Task: estimate the HSE result for Y,Sc-codoped polar orthorhombic (Pca2_1) HfO2 with Y on 3.12% and Sc on 3.12% of the cation sites and compensating vacancies on 1.56% of the O sites (no applied stress, one SQS realization with cell contents Hf30YScO63) (remark: not checked against measurements).
Answer: calculated band gap (counting any defect levels) 5.2 eV

Q: What does r²SCAN give for a freestanding 1.7-nm-thick (001)-oriented thin film of TiSi2 in Fddd, No. 70 (axes chosen so that a < b < c, 8-atomic-layer slab, ordered hydrogen overlayer on the upper surface, coverage 5.1 atoms nm⁻², 300 K, current in the [1-10] direction) (remark: not checked against measurements)?
A: The ballistic conductance normalised to width is 9.44 G₀/nm, the Sharvin conductance per unit cross section G_Sh/A is 0.429 ×10¹⁵ S/m², the specific ballistic conductance (G/A) divided by its bulk value is 0.690, the (σ/τ)/(σ/τ)_bulk at equal constant τ is 0.434 and the G_bal/G_bal,clean along the same crystal direction is 0.922.

Task: estimate the CCSD(T)//ωB97X-D3(BJ) result for the gas-phase ion-pair formation e⁻ + GeMe2I2 → GeMeI2⁻ + CH3⁺ + e⁻ (remark: not checked against measurements).
Answer: 0 K thermochemical threshold energy 9.93 eV

Q: What does PBEsol ΔSCF on r2SCAN+rVV10 geometries give for a C atom (in C4H12NSi; bonded to 3 H and N; one of 2 alike) of the adsorbed product of the step O-H* + SiMe2(NMe2)2 → O-SiMe2(NMe2)* + HNMe2 on (0001)-oriented α-Al2O3 with its surface hydroxylated to 15.3 bridging OH per nm² (adsorption density 0.73 nm⁻²) (remark: its lab check passed, but had no case like this; the product may have lower forms)?
A: The C 1s binding energy (referenced to the vacuum level of the adsorbate-free surface, calibrated to one measured line) is 290.11 eV.

Task: estimate the transition-state theory on optB88-vdW//r2SCAN+rVV10 result for the reaction MoCl5 → MoCl4* + Cl* at a full inhibitor layer of C6H6 (bound by C6H6 → C6H5* + ½ H2; 2.7 per nm²) on bare W(110) surface (1.48 nm² supercell, gas pressure 10 Pa) (remark: not checked against measurements; each molecule is taken to wait as the bound ion; from a constrained structure, not a true saddle; the adsorbed precursor is ionized, so this holds only at about one per cell; the inhibitors move aside, over an unknown barrier; the rate leaves out the wait in a deeper state, so may be far too fast; the top may be a constrained point on the way into the layer; with estimated vibrations).
Answer: Arrhenius parameter E_a for the rate constant from the adsorbed state at 400 °C 1.79 eV, decadic logarithm of the rate coefficient in s⁻¹ for reaction out of the adsorbed state at 400 °C -0.7 and log₁₀ of the forward reaction rate per surface site (s⁻¹) at 400 °C, back reaction ignored -1.9

Q: What does transition-state theory on HSE06-D3(BJ)//r2SCAN+rVV10 give for the reaction O-H* + MoCl5 → O-MoCl4* + HCl at a full inhibitor layer of acetic acid (bound by AcOH + OH* → C2H3O2* + H2O; 3.4 per nm²), less one molecule per cell, on a-SiO2 slab with 4.1 surface OH per nm² (1.45 nm² supercell, gas pressure 10 Pa) (remark: not checked against measurements; one patch of a glass that a learned potential made; the slab has a lower form; with estimated vibrations)?
A: The Arrhenius parameter E_a for the rate constant from the adsorbed state at 400 °C is 1.24 eV, the decadic logarithm of the rate coefficient in s⁻¹ for reaction out of the adsorbed state at 400 °C is 3.9, the log10 of the reverse rate constant in s⁻¹ at 400 °C is 5.7 and the log10 of the reaction probability per surface collision at 400 °C is -5.6.

Q: What does B2GP-PLYP-D3(BJ)//ωB97X-D3(BJ) give for the gas-phase dissociative electron attachment e⁻ + AlMe2(dmae) → AlMe2⁻ + dmae (dmae: 2-dimethylaminoethoxo) (remark: not checked against measurements)?
A: The 0 K thermochemical threshold energy is 5.18 eV.

Q: What does r²SCAN give for an aluminum–nitrogen defect pair (Al_Ga–N_i) in wurtzite GaN in P6_3mc, No. 186 (charge -1, C1 symmetry, local vibrational mode: the 4th highest of 8, mostly of atoms other than the defect's N and Al) (remark: may lie within the host's longitudinal optical band)?
A: The kinetic energy distribution (KED) fraction for one nitrogen atom in the vicinity of the defect is 0.37, the fractional contribution to the mode's kinetic energy from the larger contributor of 2 nitrogen atoms 1.93 Å from the defect's aluminum is 0.17, the fraction of the mode's kinetic energy on one N atom 1.49 Å from the defect N atom is 0.09 and the fraction of the mode's kinetic energy on an N atom 1.93 Å from the defect's Al (smaller fraction of 2 such atoms) is 0.04.